Computed values

crystal; space group; theory; bulk modulus B [GPa]
TiMo₂In₂C₂; P6₃/mmc, hexagonal; DFT (PBEsol); 171
Gd₂Cr₃O₁₂; Fddd, orthorhombic; DFT (r2SCAN); 72
ordered NiGa₀.₅Al₀.₅; Fm3̄m, cubic; DFT (r2SCAN); 179
Hf₈Cd₂Al₂N₅; R3m, rhombohedral; DFT (r2SCAN); 163
In₂(CN₂)₃; C2/m, monoclinic; r²SCAN+rVV10; 67
CdZnInAlAs2S2; P21; DFT (r2SCAN); 65
Hf₃GeSi₂O₁₂; C2/c, monoclinic; DFT (r2SCAN); 250
LiGaTe₂; Pna2₁, orthorhombic; DFT (r2SCAN); 29
Pt₁₄IrMoS₁₆; Cm, monoclinic; DFT (r2SCAN); 155
Hf2Ta4C5; R-3m; DFT (r2SCAN); 285
Mn₁₃V₂O₃₀; R3̄, rhombohedral; r²SCAN+U+rVV10; 59
Ni₁₄CuZn₅N₄; P4/m, tetragonal; DFT (r2SCAN); 205
RhIr3GaGe3; Pm; DFT (PBEsol); 177
TiNb3WOsB4; Pm; DFT (r2SCAN); 284
Sc₄Ge₂AsSe; R3̄m, rhombohedral; DFT (r2SCAN); 83
Ti2MnCu2Zn2; I4/mmm; DFT (r2SCAN); 141
BaAg₅; P6/mmm, hexagonal; DFT (r2SCAN); 62
Ti₄In₂N; I4₁/amd, tetragonal; DFT (r2SCAN); 135
Tm₆Ta₅C₁₁; R3̄m, rhombohedral; DFT (r2SCAN); 222
shandite Co₃Sn₂S₂; -; DFT (r2SCAN); 113
NaLi₂Al₃Sb₂Te₂Br₂; P3m1, trigonal; r²SCAN+rVV10; 28
triclinic perovskite BiNiO₃; -; r²SCAN+U; 126
LaPt₃Ga₂; P6/mmm, hexagonal; DFT (r2SCAN); 160
LaTa2Ru3; P6/mmm; DFT (r2SCAN); 178